Relaxed structures from a DFT study of the gas-phase ligand exchange TiH2CpCl + SiH4 → TiH3Cp + SiH3Cl

They can include metastable forms and fragments. Learned potentials proposed many of the starting structures.

The products' complex (5 C, 1 Cl, 11 H, 1 Si and 1 Ti atoms, singlet), relaxed in ωB97X-D3(BJ):
19
pbc="F F F"
Ti 0.066 -0.546 -0.141
C 0.527 1.606 0.551
H 0.102 1.993 1.477
C 1.772 0.937 0.426
H 2.468 0.714 1.232
C 1.934 0.59 -0.938
H 2.764 0.016 -1.354
C 0.805 1.054 -1.66
H 0.635 0.933 -2.728
C -0.069 1.681 -0.738
H -1.028 2.139 -0.975
Cl -2.076 -2.685 2.631
H 1.014 -1.428 0.959
H -0.089 -1.299 -1.654
Si -1.931 -1.442 0.96
H -0.917 -0.435 1.549
H -3.366 -1.239 0.691
H -1.672 -0.346 -0.403
H -0.94 -2.243 0.115
